## Ge2SeTe, sheet
vdW-DF-cx results
remark: doubtful
ionization potential (IP): 4.43 eV

## Ga₄TeSeS₂, 2D sheet, uniaxially strained by -1.5% along a shortest lattice vector
MS2 results
remark: doubtful
ionization potential (IP): 5.46 eV

## tungsten molybdenum sulfide WMoS$_{4}$, atomically thin sheet
DFT-PBEsol results
ionization potential (IP): 5.86 eV

## GaB3N2P2, sheet, -2% uniaxial strain in its plane, at right angles to a shortest lattice vector
DFT-HSE06 results
remark: doubtful: the cell may not be fully relaxed
ionization potential (IP): 5.85 eV

## ScSb3Se4Te2, sheet
DFT-HSE06 results
remark: doubtful
ionization potential (IP): 5.99 eV

## Pb$_{2}$SeTe, atomically thin sheet
DFT-PBEsol results
remark: doubtful
ionization potential (IP): 4.45 eV

## cadmium tin oxide CdSn$_{5}$O$_{6}$, atomically thin sheet, biaxial strain ε$_{∥}$ = +1.6%
r2SCAN+rVV10 results
remark: doubtful
ionization potential (IP): 5.05 eV

## Hf3TiS8, sheet, +1.5% biaxial strain in its plane
HISS results
ionization potential (IP): 7.43 eV

## tungsten molybdenum oxide WMoO$_{6}$, atomically thin sheet, biaxial strain ε$_{∥}$ = -0.8%
DFT-r2SCAN results
remark: doubtful
ionization potential (IP): 8.50 eV

## indium gallium telluride In$_{3}$GaTe$_{4}$, atomically thin sheet, uniaxial ε = -0.75% along the shortest lattice translation
rSCAN results
remark: doubtful
ionization potential (IP): 5.70 eV

## Sn$_{2}$GeSe$_{6}$, atomically thin sheet, biaxial strain ε$_{∥}$ = -0.5%
DFT-r2SCAN results
ionization potential (IP): 6.12 eV

## tin dioxide (SnO$_{2}$), atomically thin sheet
DFT (LDA) results
ionization potential (IP): 8.69 eV

## tin monosulfide (SnS), atomically thin sheet, at the lattice parameters of SnSe
HSE06@PBE results
ionization potential (IP): 5.20 eV

## NpSO5, sheet
HISS results
ionization potential (IP): 9.04 eV

## hafnium zirconium titanium selenide HfZrTi$_{2}$Se$_{8}$, atomically thin sheet, uniaxial ΔL/L$_{0}$ = -0.5% along the in-plane direction orthogonal to a shortest lattice vector
TASK results
ionization potential (IP): 5.64 eV

## InGa$_{2}$TeSe$_{2}$, atomically thin sheet, uniaxial ΔL/L$_{0}$ = +3% along the in-plane direction orthogonal to a shortest lattice vector
DFT-r2SCAN results
remark: doubtful
ionization potential (IP): 5.46 eV